Simulation summary

CrTa2V2W [#99] by r2SCAN+rVV10 -> D(E) averaged from about 0.2 eV below to about 0.2 eV above E_F 1.103 states/eV per atom